Simulation summary

| Crystal | Symmetry | Theory | Formation energy [eV per atom] | experimental value |
|---|---|---|---|---|
| TaVGa | Imma | r2SCAN | -0.28 | - |
| BaGe2 | P4332 | r2SCAN | -0.58 | - |
| LiRhF5 | C2/c | r2SCAN | -2.13 | - |
| CaC2O4 | C2/m | r2SCAN | -1.96 | CaC2O4 (phase not stated): formation enthalpy = -1360.6 kJ/mol (single crystal, 298 K) |
| Y3Mo2N6 | I4/mmm | r2SCAN | -1.21 | - |
| BaCuSi4O10 | P4/ncc | r2SCAN+U | -2.91 | - |
| CaAc2IrO6 | P21/c | r2SCAN | -2.79 | - |
| Sb3O7F | Cmmm | r2SCAN | -1.49 | - |
| ZrCuGeAs | P4/nmm | r2SCAN | -0.59 | - |
| La3Mg2Pd4 | C2/m | r2SCAN | -0.71 | - |
| Cu2PdO4 | C2/m | r2SCAN+U | -0.60 | - |
| Hf2CoPt9 | P4/mmm | r2SCAN | -0.81 | - |